{"compound": "a-La0.58Ba0.42Ox", "method": "r²SCAN+rVV10", "remark": "a learned potential made the glass; this method failed its lab check; its conductivities tend to be low", "harmonic (Allen-Feldman) thermal conductivity at 600 K [W/mK]": 0.649}